GeO2 (P42/mnm, No. 136), interstitial Fe (Fe_i) diffusion, rutile, +3 charge state, unpaired electrons: 1; HSE06 (remark: By the program's test, r2SCAN's top is a crossing of two electronic states, and not a smooth saddle; If the spin changes on the way, to 3 unpaired electrons, the barrier in r2SCAN in the smaller cell could be as low as 1.03 eV; If the spin changes on the way, to 5 unpaired electrons, the barrier in r2SCAN could be as low as 0.42 eV; In HSE06 the form with 5 unpaired electrons is 0.19 eV lower, and its own barrier is 0.32 eV); migration barrier (along [0 0 1]): 1.65 eV
ZrO2, migration of the F_O–V_O pair, monoclinic, +3 charge state; RPA+ on r2SCAN's orbitals (remark: The guest and the vacancy have formal charges of one sign, so they may repel, and be kept together only by the definition; this method missed its lab check); migration barrier (within the (1 0 0) plane): 1.27 eV
Al2O3 (R-3c, No. 167), migration of the Zr_Al–V_Al pair, corundum, -2 charge state; HSE06; migration barrier (in all three dimensions): 2.58 eV; top of the highest hop in which the guest moves: 2.19 eV
HfO2 (P21/c, No. 14), interstitial vanadium diffusion, monoclinic, +2 charge state, unpaired electrons: 3; HSE06; migration barrier (along [1 0 1]): 2.62 eV
GaP, N migration by the interstitial mechanism, zinc-blende, charge 0, unpaired electrons: 1; CCSD(T) embedded in RPA+ (remark: The program warned of lost_moment; The region's orbitals weren't clearly set apart from the rest in both structures, so the two regions may not be alike; The program warned of embedding_orbital_count_uncertain and lost_moment); migration barrier (in all three dimensions): 1.43 eV
SiC, interstitial Ru (Ru_i) diffusion, 4H, neutral; CCSD(T) embedded in RPA+ (remark: this method missed its lab check); migration barrier (within the (0 0 1) plane): 1.86 eV
La2O3 (P-3m1), Ag migration by the interstitial mechanism, hexagonal, charge +1; HSE06; migration barrier (within the (0 0 1) plane): 0.71 eV
Cu2O, H migration by the interstitial mechanism, cuprite, charge +1; r2SCAN (remark: this method missed its lab check); migration barrier (in all three dimensions): 0.25 eV
TiO2 (P42/mnm, No. 136), interstitial Zn (Zn_i) diffusion, rutile, +2 charge state; r2SCAN; migration barrier (along [0 0 1]): 0.06 eV; upper bound on the migration barrier (in all three dimensions): 1.11 eV
AlN, interstitial Ar (Ar_i) diffusion, neutral; r2SCAN (remark: r2SCAN's barrier changed by +0.46 eV from the smaller supercell to the larger, so it may not be converged in the cell's size); migration barrier (within the (0 0 1) plane): 1.52 eV; upper bound on the migration barrier (in all three dimensions): 2.83 eV
PtBa4O6 (R-3c, No. 167), V_Ba migration, ion charge: 2, path: the easiest; HSE06 on a learned potential's paths; migration barrier: 1.19 eV
Si, interstitial H (H_i) diffusion, -1 charge state; CCSD(T) embedded in RPA+; migration barrier (in all three dimensions): 0.45 eV
Al5Y3O12, interstitial Na (Na_i) diffusion, garnet, +1 charge state; r2SCAN (remark: this method missed its lab check); migration barrier (along [1 -1 1]): 0.43 eV
SnO2 (P42/mnm), Cl migration by the interstitial mechanism, rutile, charge +1; r2SCAN; migration barrier (along [0 0 1]): 0.65 eV; upper bound on the migration barrier (in all three dimensions): 1.13 eV
ZnSe, interstitial C (C_i) diffusion, +2 charge state; HSE06; migration barrier (in all three dimensions): 0.80 eV
AlLaO3, interstitial F (F_i) diffusion, rhombohedral, -1 charge state; RPA+ on HSE06's orbitals (remark: this method missed its lab check); migration barrier (in all three dimensions): 0.93 eV
SnO (P4/nmm), Br migration by the interstitial mechanism, tetragonal, charge -1; r2SCAN (remark: The lowest form's or the saddle's largest moves, in the smaller cell and then in HSE06, add up to over 0.8 Å, so HSE06's value is less sure); migration barrier (within the (0 0 1) plane): 0.22 eV; upper bound on the migration barrier (in all three dimensions): 1.39 eV
chalcopyrite InCuSe2, interstitial Cu (Cu_i) diffusion, path: the easiest; r2SCAN on a learned potential's paths; migration barrier: 0.15 eV
AgIrLa2 (P21/m, No. 11), interstitial La (La_i) diffusion, path: the easiest; r2SCAN on a learned potential's paths; migration barrier: 0.49 eV
BeO (P63mc, No. 186), interstitial Ag (Ag_i) diffusion, wurtzite, neutral, unpaired electrons: 1; r2SCAN; migration barrier (within the (0 0 1) plane): 1.55 eV; upper bound on the migration barrier (in all three dimensions): 1.71 eV
Y2O3, V_O migration, bixbyite, +2 charge state; HSE06 (remark: not checked against measurements); migration barrier (one hop, over the shortest distance, 2.92 Å): 0.94 eV
In2O3, interstitial Fe (Fe_i) diffusion, bixbyite, +3 charge state, unpaired electrons: 5; RPA+ on r2SCAN's orbitals (remark: this method missed its lab check); migration barrier (in all three dimensions): 1.17 eV
BAs, interstitial vanadium diffusion, zinc-blende, +1 charge state, unpaired electrons: 2; r2SCAN (remark: this method missed its lab check); migration barrier (in all three dimensions): 2.56 eV
AlAs, migration of the Mg_Al–V_Al pair, -4 charge state; HSE06 (remark: The guest and the vacancy have formal charges of one sign, so they may repel, and be kept together only by the definition; In r2SCAN a form with the empty site further from the guest, or the host further rearranged, lies up to 0.3 eV below the lowest compact form; The r2SCAN search in 216 sites also met a path whose top is at only about 1.5 eV); migration barrier (in all three dimensions): 1.80 eV; top of the highest hop in which the guest moves: 0.90 eV
BaF2, V_Ba migration, fluorite-type, -2 charge state; RPA+ on HSE06's orbitals (remark: not checked against measurements); migration barrier (one hop, over the shortest distance, 4.38 Å): 2.16 eV
Ga2O3, interstitial P (P_i) diffusion, β-phase, +3 charge state; HSE06 (remark: this method missed its lab check); migration barrier (along [0 1 0]): 2.11 eV
Nb2Ba2TeO10 (Pbca, No. 61), V_Ba migration, ion charge: 2, path: the easiest; r2SCAN on a learned potential's paths; migration barrier: 1.50 eV
Ti3HfO8 (P-1, No. 2), V_O migration, ion charge: -2, path: the easiest; HSE06 on a learned potential's paths; migration barrier: 0.68 eV
GaAs, interstitial Zr (Zr_i) diffusion, +1 charge state, unpaired electrons: 3; r2SCAN (remark: If the spin changes on the way, to 1 unpaired electrons, the barrier in r2SCAN could be as low as 1.26 eV); migration barrier (in all three dimensions): 2.08 eV
ZnO, He migration by the interstitial mechanism, wurtzite, charge 0; CCSD(T) embedded in RPA+ (remark: this method missed its lab check); migration barrier (along [0 0 1]): 0.98 eV
BN, interstitial Na (Na_i) diffusion, zinc-blende, +1 charge state; r2SCAN (remark: this method missed its lab check); migration barrier (in all three dimensions): 1.76 eV
RhY2Si3 (P63/mmc, No. 194), interstitial Si (Si_i) diffusion, path: the easiest; r2SCAN on a learned potential's paths; migration barrier: 1.17 eV